Simulation summary

## tetragonal NH4CsI2 (#141)
r²SCAN+rVV10 results
zz component of the Cs electric-field-gradient tensor in its principal axis system: 3.05 ×10²¹ V/m²
EFG asymmetry parameter η at the Cs site: 0.00
magnitude of CQ(Cs): 0.253 MHz
maximum cesium nuclear quadrupole resonance (NQR) frequency: 0.054 MHz
zz component of the N electric-field-gradient tensor in its principal axis system: -0.29 ×10²¹ V/m²
EFG asymmetry parameter η at the N site: 0.00